## wurtzite-structure AlN containing 8.33 at.% zinc and 8.33 at.% germanium relative to total cations, σ = 0, single SQS configuration, Al40Zn4Ge4N48
DFT (LDA) results
remark: the same calculation in r2SCAN+rVV10 missed its lab check
ε∞ (E ⊥ c): 4.71
ε∞ (E ∥ c): 4.96